Computed values

[r2SCAN+rVV10//rev-vdW-DF2] NH3(ads) on Ir(111) (1.2 CH3C5H4/nm² preadsorbed), A = 1.61 nm² (remark: the same calculation in rev-vdW-DF2 missed its lab check on clean surfaces; the clean surface's cell may differ in width): change in adsorption energy from the clean surface (positive if weaker) = 0.24 eV
[RPBE//rev-vdW-DF2] atomic H coadsorbed with 1.7 preadsorbed C6H6 per nm² on Mo(110), A = 1.75 nm² (remark: the same calculation in rev-vdW-DF2 missed its lab check on clean surfaces; the clean surface's cell may differ in width): change in adsorption energy from the clean surface (positive if weaker) = 0.08 eV
[rev-vdW-DF2] Ni(Me-amd)2 adsorbed on Al/Ni-terminated NiAl(110) precovered with 21.9 Ni per nm², 1.64 nm² cell, Me-amd: N,N'-dimethylacetamidinate (remark: this method missed its lab check on clean surfaces; the surface itself rearranges; the program warned about an electronic state; it binds differently on the clean surface): change in adsorption energy from the clean surface (positive if weaker) = -0.54 eV
[RPBE//rev-vdW-DF2] adsorbed SiH3SiH2 on a NiSi(111) surface terminated by nickel and silicon and already carrying 1.9 acetylacetonate ligands per square nanometer, 1.54 nm² cell, acac: acetylacetonate (remark: the same calculation in rev-vdW-DF2 missed its lab check on clean surfaces; the clean surface's cell may differ in width): change in adsorption energy from the clean surface (positive if weaker) = 0.41 eV
[rev-vdW-DF2] CH2(ad) on a Ru(0001) slab preloaded with 1.9 C5H4Et groups per nm², A = 1.59 nm² (remark: this method missed its lab check on clean surfaces; the clean surface's cell may differ in width): change in adsorption energy from the clean surface (positive if weaker) = 0.10 eV
[rev-vdW-DF2] Al(CH3)3 adsorbed on Al-terminated RuAl(100) precovered with 2.5 acac per nm², 1.61 nm² cell, acac: acetylacetonate (remark: this method missed its lab check on clean surfaces; the clean surface's cell may differ in width; it binds differently on the clean surface): change in adsorption energy from the clean surface (positive if weaker) = 0.01 eV
[rev-vdW-DF2] TaBr5 adsorbed on an aluminum-terminated Al3Ta(110) slab precovered with 7.2 bromine atoms per nm², A = 1.4 nm² (remark: this method missed its lab check on clean surfaces; the surface itself rearranges; may include a further rebuilding of the surface; it binds differently on the clean surface): change in adsorption energy from the clean surface (positive if weaker) = 1.89 eV
[optB88-vdW//rev-vdW-DF2] AlH3(N(CH3)3) adsorbed on Al/Sc-terminated Al3Sc(111) precovered with 16.4 Al per nm², 1.16 nm² cell (remark: the same calculation in rev-vdW-DF2 missed its lab check on clean surfaces; the surface itself rearranges; an adsorbed state may be short-lived; it may split as it lands): change in adsorption energy from the clean surface (positive if weaker) = 0.19 eV
[optB88-vdW//rev-vdW-DF2] SiH3SiHSiH3 on the CH2CHCH2-modified CoSi2(111) slab (silicon termination, initial CH2CHCH2 surface density 6.3 per nm²), A = 1.12 nm² (remark: the same calculation in rev-vdW-DF2 missed its lab check on clean surfaces; the surface itself rearranges; an adsorbed state may be short-lived; a bond is so stretched that an adsorbate may be little more than its pieces; the search may have missed a lower arrangement of the layer; it binds differently on the clean surface): change in adsorption energy from the clean surface (positive if weaker) = 2.19 eV
[rev-vdW-DF2] adsorbed Si2H6 on the Si-terminated (111) surface of C54-phase TiSi2 at a N(CH3)2 precoverage of 3.7 nm⁻², A = 1.36 nm² (remark: this method missed its lab check on clean surfaces; an adsorbed state may be short-lived; it may split as it lands; it binds differently on the clean surface): change in adsorption energy from the clean surface (positive if weaker) = 0.25 eV
[optB88-vdW//rev-vdW-DF2] further H atom added to Rh(111) with an existing H coverage of 12.7 atoms nm⁻², A = 1.57 nm² (remark: the same calculation in rev-vdW-DF2 missed its lab check on clean surfaces; the clean surface's cell may differ in width): change in adsorption energy from the clean surface (positive if weaker) = 0.06 eV
[RPBE//rev-vdW-DF2] Co(Me-amd)2 adsorbed on Co/Si-terminated CoSi(100) precovered with 6.4 Cl per nm², 1.56 nm² cell, Me-amd: N,N'-dimethylacetamidinate (remark: the same calculation in rev-vdW-DF2 missed its lab check on clean surfaces; it binds differently on the clean surface): change in adsorption energy from the clean surface (positive if weaker) = 4.12 eV
[optB88-vdW//rev-vdW-DF2] MoF6 on Si-terminated tetragonal MoSi2(112) in the presence of preadsorbed molybdenum (19.4 × 10¹⁴ atoms/cm²), A = 1.24 nm² (remark: the same calculation in rev-vdW-DF2 missed its lab check on clean surfaces; the surface itself rearranges; the layer rearranges into a lower form than its reference; an adsorbed state may be short-lived; a ligand has nearly left the adsorbed molecule; it binds differently on the clean surface): change in adsorption energy from the clean surface (positive if weaker) = -2.77 eV
[rev-vdW-DF2] AlH3(N(CH3)3) adsorbed on Al-terminated θ-CuAl2(001) precovered with 8.2 Cl per nm², A = 1.46 nm² (remark: this method missed its lab check on clean surfaces; the surface itself rearranges; it binds differently on the clean surface): change in adsorption energy from the clean surface (positive if weaker) = -0.36 eV